Simulation summary

Formula, System, Theory, Resulting in-plane strain in the transverse direction [%]
Zr2SnPtSe8, "sheet, -1.6% uniaxial strain along a shortest lattice vector", LDA, 0.429
ZrSnSe2Te2, "isolated sheet, +1.2% uniaxial strain along a shortest lattice vector", GGA-PBEsol, -0.407
ordered InTe0.25Se0.25S0.5, "isolated sheet, +1% uniaxial strain in its plane, at right angles to a shortest lattice vector", r²SCAN, -0.272
WS2, "isolated sheet, +6% uniaxial strain along a shortest lattice vector", GGA-PBE, -0.652